We ran r²SCAN+rVV10 on a parallel bilayer of GaSe sliding from AbbA BccB to AbbA CaaC stacking (under a vertical pressure of 8 GPa, sites lettered from the bottom, anions in capitals) (remark: not checked against measurements) and found that its FK-model line energy of a shear stacking boundary is 1.611 eV/nm, its tensile DW energy (FK model) is 2.616 eV/nm and its width of a tensile domain wall in the Frenkel–Kontorova model is 3.08 nm.
We ran r²SCAN+rVV10 on an antiparallel bilayer of Bi2SeTe2 sliding from AbCaB CbAcB to AbCaB AcBaC stacking (stacking written from the bottom layer up, anion sites capitalized) (remark: not checked against measurements) and found that its FK-model line energy of a shear stacking boundary is 0.832 eV/nm, its tensile DW energy (FK model) is 1.356 eV/nm and its width of a tensile domain wall in the Frenkel–Kontorova model is 6.29 nm.
We ran optB86b-vdW on two α-In$_2$Se$_3$-type Al$_2$Se$_3$ layers, the upper one fourfold side down and the lower one fourfold side up, sliding from AcBbA BcCaB to AcBbA CaAbC stacking (stacking written from the bottom layer up, anion sites capitalized) (remark: not checked against measurements; sensitive to the choice of valence shells) and found that its FK-model line energy of a shear stacking boundary is 0.708 eV/nm, its tensile DW energy (FK model) is 1.202 eV/nm and its width of a tensile domain wall in the Frenkel–Kontorova model is 7.98 nm.